Computed values

LAK on r2SCAN geometries gives a Zn atom (bonded to 5 O; 2.51 Å from the defect) at an O vacancy holding two H (charge +2; as one H on metal and a hydroxyl; the missing O was bonded to 1 In, 1 Ga and 1 Zn; nearest metals In at 2.0 Å, Ga at 2.0 Å, Zn at 2.5 Å, Zn at 2.9 Å and Ga at 2.9 Å) in amorphous InGaZnO4 (cooled at 3 K/ps) (remark: such values missed their lab check; a learned potential made the glass) a C_Q(⁶⁷Zn) of 11.8 MHz.
LAK on r2SCAN geometries predicts that a Zn atom (bonded to 5 O; 3.97 Å from the defect) at interstitial H (charge +1; as a hydroxyl; nearest metals Ga at 2.5 Å, Zn at 2.5 Å, Zn at 2.6 Å, Zn at 2.7 Å and In at 2.8 Å) in amorphous In-Ga-Zn-O (In:Ga:Zn = 1:1:4) (remark: such values missed their lab check; a learned potential made the glass) has a C_Q(⁶⁷Zn) of -7.9 MHz.
HSE06 on r2SCAN geometries gives a Zn atom (bonded to 5 O; 2.90 Å from the defect) at an O vacancy holding one H (charge +1; as H on metal; the missing O was bonded to 1 In and 3 Ga; nearest metals Ga at 1.6 Å, Ga at 2.3 Å, In at 2.4 Å, Ga at 2.5 Å and Ga at 3.1 Å) in amorphous In-Ga-Zn-O (In:Ga:Zn = 1:3:2) (remark: such values missed their lab check; a learned potential made the glass) a C_Q(⁶⁷Zn) of -18.8 MHz.
r2SCAN predicts that a Zn atom (bonded to 4 O; 3.31 Å from the defect) at interstitial H (charge -1; as a hydroxyl; nearest metals Zn at 2.3 Å, Zn at 2.5 Å, Zn at 2.6 Å, In at 2.7 Å and Zn at 3.0 Å) in a-In-Zn-O (cation ratio In:Zn = 1:3) (remark: such values missed their lab check; a learned potential made the glass; it may ionize in a larger cell; metals trap two of the electrons, and in HSE06 such forms are almost never as stable as charge +1) has a C_Q(⁶⁷Zn) of 22.2 MHz and a η (EFG) of 0.63.